HfTiO$_4$ (100) (I$\bar{4}$m2), thickness t = 7.8 Å
functional: PET-OMat-S (machine-learned potential)
surface energy σ: 0.7 J m-2